Compound	Case	Method	Remark	Distance from the Ag atom to its nearest neighbour, O (charge +4) [Å]	Distance from the Ag atom to its nearest neighbour, O (charge +3) [Å]	Distance from the Ag atom to its nearest neighbour, O (charge +2) [Å]	Distance from the Ag atom to its nearest neighbour, O (charge +1) [Å]
yttrium aluminum garnet (Y3Al5O12)	interstitial Ag atom	HSE06	this charge state isn't settled	1.90	1.86	1.93	2.01